{"compound": "quartz (SiO2)", "space_group": "P3221", "system": "(C_{Si}–C_{O}) defect complex, charge +2, C1 symmetry, local vibrational mode: the 2nd highest of 4, mainly a stretch of O-C", "method": "DFT-r2SCAN", "remark": "its lab check passed, but had no case like this", "Δω_harm (¹²C→¹³C at both defect C atoms) [cm-1]": -34.8, "harmonic isotopic shift on replacing ¹⁶O with ¹⁸O at a site 1.25 Å from the defect's C [cm-1]": -33.9}
{"compound": "4H-SiC", "space_group": "P63mc", "system": "(H_{i}–Cl_{C}) defect complex, 4H polytype, charge +2, Cs symmetry, local vibrational mode: the 2nd highest of 3, a bend or wag of H across its bond to Si", "method": "DFT-r2SCAN", "remark": "the structure may be metastable in r2SCAN", "harmonic frequency shift on replacing the defect's hydrogen with deuterium [cm-1]": -362.6, "harmonic frequency ratio r = ω(H)/ω(D) for deuterium substitution of the defect's hydrogen": 1.349}
{"compound": "Si", "system": "(H_{i}–Pd_{Si}) defect complex, charge 0, C1 symmetry, local vibrational mode: the 2nd highest of 2, mainly a stretch of Si-H", "method": "DFT-r2SCAN", "remark": "less sure, as it changed much in a smaller cell", "harmonic frequency shift on replacing the defect's hydrogen with deuterium [cm-1]": -278.6, "harmonic frequency ratio r = ω(H)/ω(D) for deuterium substitution of the defect's hydrogen": 1.376, "Δω_harm (²⁸Si→³⁰Si, one Si at 1.71 Å from defect H) [cm-1]": -1.5}
{"compound": "beta-Ga2O3", "system": "O_{i}, charge +1, at a 3-fold site of O, C1 symmetry, local vibrational mode: the only one, mainly a stretch of O-O", "method": "DFT-r2SCAN", "remark": "its lab check passed, but had no case like this", "harmonic wavenumber shift Δν on substituting ¹⁸O for ¹⁶O at the defect's oxygen site [cm-1]": -32.5, "change in harmonic vibrational wavenumber when one ¹⁶O located 1.33 Å from the defect's oxygen is replaced by ¹⁸O [cm-1]": -31.9}
{"compound": "Ge", "system": "(H_{i}–C_{Ge}) defect complex, at the measured lattice, charge -1, C3v symmetry, local vibrational mode: the 3rd highest of 4, 2-fold degenerate", "method": "DFT-r2SCAN", "harmonic frequency shift on replacing the defect's hydrogen with deuterium [cm-1]": -14.3, "harmonic frequency ratio r = ω(H)/ω(D) for deuterium substitution of the defect's hydrogen": 1.026, "Δω_harm (¹²C→¹³C at defect C) [cm-1]": -20.1}
{"compound": "monoclinic HfO2", "space_group": "P21/c", "system": "(Ti_{Hf}–Si_{Hf}) defect complex, charge 0, C1 symmetry, local vibrational mode: the highest of 2, mainly a stretch of O-Si", "method": "DFT-r2SCAN", "remark": "its lab check passed, but had no case like this", "Δω_harm (²⁸Si→³⁰Si at defect Si) [cm-1]": -4.9, "harmonic isotopic shift on replacing ¹⁶O with ¹⁸O at a site 1.65 Å from the defect's Si [cm-1]": -38.0}
{"compound": "baddeleyite (ZrO2)", "system": "(C_{O}–Al_{Zr}) defect complex, charge +3, at a 3-fold site of O, C1 symmetry, local vibrational mode: the highest of 3, mainly a stretch of O-C", "method": "DFT-r2SCAN", "remark": "its lab check passed, but had no case like this", "Δω_harm (¹²C→¹³C at defect C) [cm-1]": -34.6, "harmonic isotopic shift on replacing ¹⁶O with ¹⁸O at a site 1.27 Å from the defect's C [cm-1]": -29.9}
{"compound": "beta-Si3N4", "system": "(H_{i}–Si_{N}) defect complex, charge 0, C1 but nearly Cs symmetry, local vibrational mode: the highest of 2, mainly a stretch of Si-H", "method": "DFT-r2SCAN", "harmonic frequency shift on replacing the defect's hydrogen with deuterium [cm-1]": -635.6, "harmonic frequency ratio r = ω(H)/ω(D) for deuterium substitution of the defect's hydrogen": 1.392, "Δω_harm (²⁸Si→³⁰Si, one Si at 1.48 Å from defect H) [cm-1]": -2.3}